Compound & System & Theory & ΔE$_{sub}$ [eV] \\
\hline
elpasolite-type K$_{2}$LiFeF$_{6}$ & O at the F position (OF), 1/24 substitution & HSE & 3.66 \\